Crystal, Space group, System, Method, Result
Si2CGe, P3m1, -, DFT (PBEsol), lattice constant a 3.438 Å; lattice constant c 11.84 Å; density 3.860 g/cm³; mean distance to the nearest neighbour 2.062 Å
KLaZr2O6, #121, ε_biax = -2.4% in the (001) plane, DFT (r2SCAN), lattice constant a 5.608 Å; lattice constant c 8.564 Å; density 5.627 g/cm³; mean distance to the nearest neighbour 2.184 Å; shortest distance from Zr to its first shell of neighbours 2.061 Å; longest distance from Zr to its first shell of neighbours 2.141 Å